Q: What does DFT-LDA give for Mg2CdS3 (space group No. 9) (remark: doubtful: it includes the strain energy of another functional's geometry)?
A: The CdS–MgS mixing energy (F-43m endmembers as reference) is 0.499 meV per atom.